* Ti₃Ta₅C₄ (Pmc2₁, #26): r2SCAN heat of formation -0.70 eV/atom
* ScAlO₃ perovskite (Pnma, #62): r2SCAN heat of formation -3.57 eV/atom
* Na4Mg3CdZn4Al4S16 (I-4): r2SCAN heat of formation -1.28 eV/atom
* MnB (I41/amd): r2SCAN heat of formation -0.46 eV/atom [expt.: MnB (Pnma): formation enthalpy -75.31 kJ/mol (298 K)]
* Hf₅Zr₄ (P6₃/mcm, #193): r2SCAN heat of formation 0.01 eV/atom
* BiGaGe7O18 (P-1): r2SCAN heat of formation -1.70 eV/atom
* MgAl2O4 spinel (Fd-3m): r2SCAN heat of formation -3.25 eV/atom [expt.: formation enthalpy -2299.1 kJ/mol, or -3.4041 eV/atom (spinel, 298.15 K, about 15% inversion)]
* HfTa₃Ni₂ (P6/mmm, #191): r2SCAN heat of formation 0.18 eV/atom
* Ca₄PbTi₃O₁₂ (P2₁, #4): r2SCAN heat of formation -3.05 eV/atom
* Ca₂PbTiO₆ (R3, #146): r2SCAN heat of formation -2.65 eV/atom
* TaW2ReB2 (Fmm2): r2SCAN heat of formation -0.37 eV/atom
* HfCoNi₂Be₂ (Cmmm, #65): r2SCAN heat of formation -0.39 eV/atom
* V₆C₂N (P3̄1m, #162): r²SCAN+rVV10 heat of formation -0.76 eV/atom
* Zn2Mn3Cr4SbS8 (P31m): r2SCAN heat of formation -0.74 eV/atom
* Sc5Co2Bi (P4/mmm): r²SCAN+rVV10 heat of formation -0.39 eV/atom
* Nb₂IrBe₂ (Immm, #71): PBEsol heat of formation -0.42 eV/atom
* SrLa4AcGa5HfO18 (P3): r2SCAN heat of formation -3.06 eV/atom
* HfTa₃Ni₃Al₅ (Cm, #8): PBEsol heat of formation -0.48 eV/atom
* MnFeCoRh (F4̄3m, #216): r2SCAN heat of formation -0.26 eV/atom
* MgZnIn₂N₂S₂ (Pca2₁, #29): r2SCAN heat of formation -0.67 eV/atom
* Fe8Co5B2 (I41/amd): r2SCAN heat of formation -0.22 eV/atom
* ScZr2Ti2Os5 (P4/mmm): r2SCAN heat of formation -0.65 eV/atom
* Ta₈CoSi₃ (P422, #89): r2SCAN heat of formation -0.53 eV/atom
* Hf₄Mo₂GaC₅ (P6₃/mmc, #194): r2SCAN heat of formation -0.77 eV/atom
* Ti₆SnC₃ (P6₃/mmc, #194): r2SCAN heat of formation -0.74 eV/atom
* LiCa2YZr2Ti2O12 (P42): r2SCAN heat of formation -3.45 eV/atom
* TaB (P6₃/mmc, #194): r2SCAN heat of formation -0.69 eV/atom
* LuMo₂SiC (Cmcm, #63): r2SCAN heat of formation -0.44 eV/atom
* CoNi₃Si₈ (P4/mmm, #123): r2SCAN heat of formation -0.40 eV/atom
* Ti₂Ta₅V₂Ge₃C₆ (P6̄m2, #187): r2SCAN heat of formation -0.67 eV/atom
* Hf₂ZrAlC₂ (P6₃/mmc, #194): r2SCAN heat of formation -0.88 eV/atom
* V₂B (I4/mcm, #140): r2SCAN heat of formation -0.61 eV/atom